Calculated properties

At the r2SCAN+D3(BJ) level, Nb<sub>2</sub>VS<sub>6</sub> [Cm] shows a density of 4.167 g/cm³, a mean distance to the nearest neighbour of 2.420 Å, a lattice constant a of 5.706 Å, a lattice constant b of 9.881 Å, a lattice constant c of 6.356 Å and a β of the conventional cell of 107.4 °.
At the r2SCAN level, Ta3Nb9Cr4 [Pm-3m] shows a density of 10.10 g/cm³, a mean distance to the nearest neighbour of 2.764 Å, a lattice constant a of 6.391 Å, a mean distance from Nb to its 8 nearest neighbours of 2.767 Å and a mean distance from Ta to its 8 nearest neighbours of 2.770 Å.
At the rev-vdW-DF2 level, W<sub>3</sub>S<sub>4</sub>TeSe [Imm2] shows a density of 8.098 g/cm³, a mean distance to the nearest neighbour of 2.482 Å, a lattice constant a of 3.246 Å, a lattice constant b of 39.92 Å, a lattice constant c of 5.609 Å and a mean distance from Se to its 3 nearest neighbours of 2.525 Å.
At the r2SCAN level, Co<sub>3</sub>PdZr<sub>2</sub>Si<sub>4</sub> [C222] shows a density of 6.916 g/cm³, a mean distance to the nearest neighbour of 2.365 Å, a lattice constant a of 5.318 Å, a lattice constant b of 9.817 Å, a lattice constant c of 5.317 Å and a mean distance from Co to its 4 nearest neighbours of 2.258 Å.